Computed values

Within DFT (r2SCAN), Hf5TiC6 [P4/mmm] is found to have a K0 of 245 GPa.

Within DFT (r2SCAN), BiO2 [P21/c, No. 14] is found to have a K0 of 97 GPa.